First-principles data

[GGA-PBE] orthorhombic La3TaO7 (Cmmm, orthorhombic), under biaxial strain of +0.5% in the (001) plane: distance from Ta to its farthest first-shell neighbor = 2.027 Å, (001) out-of-plane strain = -0.297 %
[GGA-PBEsol] orthorhombic Ta2O5 (tantalum pentoxide) (Pmmn, orthorhombic), -0.75% [001] uniaxial strain: distance from Ta to its farthest first-shell neighbor = 2.198 Å, strain averaged over the two transverse directions = 0.062 %
[GGA-PBE] orthorhombic AlTaO4 (aluminum tantalate) (Cmmm, orthorhombic): distance from Ta to its farthest first-shell neighbor = 2.001 Å
[GGA-PBE] orthorhombic TaNbP2 (Imm2, orthorhombic), under biaxial strain of +1.2% in the (010) plane: distance from Ta to its farthest first-shell neighbor = 2.553 Å, (010) out-of-plane strain = -0.972 %